DFT results

r²SCANh gives ZrBe8Sn7As12P4 (P1, triclinic) a magnetic moment per atom of 0.00 μB per atom.
HSE06+D3 predicts that BaCdPF (P4/nmm, tetragonal) has a magnetic moment per atom of 0.00 μB per atom.